{"formula": "AlH3Cl* on Al/Rh-terminated RhAl(110)", "xc": "rev-vdW-DF2", "remark": "this method missed its lab check", "formation energy (against Al(s), HCl(g) and H2(g)) [eV]": -3.35}
{"formula": "cyclic adsorbate cyclo[C(CH3)N(CH3)SiN(CH3)] on a Co(0001) slab", "xc": "rev-vdW-DF2", "remark": "this method missed its lab check", "formation energy (against CH4(g), NH3(g), SiH4(g) and H2(g)) [eV]": 2.56}
{"formula": "Sc(CH3NC(CH3)NCH2)(Me-amd)2 adsorbed on Al/Sc-terminated Al3Sc(111)", "case": "Me-amd: N,N'-dimethylacetamidinate", "xc": "optB88-vdW//rev-vdW-DF2", "remark": "the same calculation in rev-vdW-DF2 missed its lab check", "formation energy (against Sc(s), CH4(g), NH3(g) and H2(g)) [eV]": 7.03}
{"formula": "interstitially incorporated O2 molecule in amorphous InGaZnO4 prepared by melt quenching at 3 K/ps", "case": "at a site next to a void, relaxing in charge state 0 to triplet O2 with one O–In bond of 2.58 Å and the other O not bonded to any metal, Fermi level at the CBM, relative to O2 gas", "xc": "HISS", "remark": "a learned potential made the glass; not checked against measurements, and a related check on crystals missed; without dispersion; one site in one model", "formation energy (charge 0) [eV]": 1.17, "formation energy (charge -1) [eV]": -0.32, "formation energy (charge -2) [eV]": -1.55}
{"formula": "interstitial F in amorphous In-Ga-Zn oxide (In:Ga:Zn = 3:2:1)", "case": "at a site where it rests at charge -1 as a fluoride ion, with F bonded to In at 2.05 Å, Zn at 2.12 Å, Fermi level at the conduction band minimum, against ½F2", "xc": "HSE06 (relaxed in HSE06)", "remark": "a learned potential made the glass; not checked against measurements; one site in one model", "formation energy (charge -1) [eV]": -2.66}
{"formula": "acac adsorbed on Al/Ir-terminated IrAl(110)", "case": "acac: acetylacetonate", "xc": "optB88-vdW//rev-vdW-DF2", "remark": "the same calculation in rev-vdW-DF2 missed its lab check", "formation energy (against CH4(g), H2O(g) and H2(g)) [eV]": 3.75}
{"formula": "star-C4 adsorbed on Si-terminated tetragonal WSi2(112)", "case": "star-C4: three bare carbon atoms around a fourth", "xc": "rev-vdW-DF2", "remark": "this method missed its lab check; the surface itself rearranges", "formation energy (against CH4(g) and H2(g)) [eV]": 7.77}
{"formula": "CH3O(ad) on a Ru(0001) slab preloaded with 1.9 C5H4Et groups per nm²", "case": "supercell area of 1.59 nm²", "xc": "optB88-vdW//rev-vdW-DF2", "remark": "the same calculation in rev-vdW-DF2 missed its lab check on clean surfaces", "formation energy (against CH4(g), H2O(g) and H2(g)) [eV]": 0.41}
{"formula": "N on O's site in amorphous In-Ga-Zn oxide (In:Ga:Zn = 4:1:1)", "case": "at an O site originally bonded to In at 2.11 Å, In at 2.11 Å, In at 2.11 Å, Fermi level at the conduction band minimum, against ½N2 and ½O2", "xc": "DFT (r2SCAN)", "remark": "a learned potential made the glass; not checked against measurements, and a related check on crystals missed; one site in one model; may include the glass's own relaxation", "formation energy (charge +1) [eV]": 5.94, "formation energy (charge -1) [eV]": 4.23}
{"formula": "SiHF* on Ni/Si-terminated NiSi(111)", "xc": "rev-vdW-DF2", "remark": "this method missed its lab check", "formation energy (against HF(g), SiH4(g) and H2(g)) [eV]": -1.90}
{"formula": "substitutional chlorine impurity (Cl_O) in amorphous In-Ga-Zn-O of composition In:Ga:Zn = 5:1:3", "case": "O site originally coordinated by Zn (1.99 Å) and two In (2.05, 2.09 Å), EF at the CBM, referenced to ½Cl2 and ½O2", "xc": "DFT (r2SCAN)", "remark": "a learned potential made the glass; not checked against measurements; one site in one model", "formation energy (charge +1) [eV]": 0.70}
{"formula": "O-site F in amorphous In-Zn mixed oxide ([In]:[Zn] = 2:1)", "case": "O site originally coordinated by Zn (1.90 Å) and two In (2.05, 2.08 Å), EF at the CBM, referenced to ½F2 and ½O2", "xc": "hybrid DFT (HSE06)", "remark": "a learned potential made the glass; not checked against measurements; one site in one model; the ion has left its site, so it's more like an interstitial near a neutral vacancy; includes a lasting rearrangement of the glass", "formation energy (charge -1) [eV]": 0.38}
{"formula": "CHCHC/ε-TaN(10-11) (N-terminated surface)", "xc": "optB88-vdW//rev-vdW-DF2", "remark": "the same calculation in rev-vdW-DF2 missed its lab check", "formation energy (against CH4(g) and H2(g)) [eV]": 2.76}
{"formula": "hydrogen interstitial defect in a-In-Ga-O, In/Ga = 1/2", "case": "mean over 3 sites with 2 In + 1 Ga around the site, Fermi level at the conduction band minimum, against ½H2", "xc": "hybrid DFT (HSE06)", "remark": "a learned potential made the glass; not checked against measurements", "formation energy (charge -1, counting only the hydride at -1) [eV]": 0.83}
{"formula": "atomic O adsorbed on Al-terminated RuAl(100) precovered with 14.0 O per nm²", "case": "1.07 nm² cell", "xc": "optB88-vdW//rev-vdW-DF2", "remark": "the same calculation in rev-vdW-DF2 missed its lab check on clean surfaces; the surface itself rearranges; the layer rearranges into a lower form than its reference; may include a further rebuilding of the surface", "formation energy (against H2O(g) and H2(g)) [eV]": -1.77, "change in adsorption energy from the clean surface (positive if weaker) [eV]": -0.47}
{"formula": "CH3N(CH)NH2* on Ni(111)", "xc": "optB88-vdW//rev-vdW-DF2", "remark": "the same calculation in rev-vdW-DF2 missed its lab check", "formation energy (against CH4(g), NH3(g) and H2(g)) [eV]": 2.82}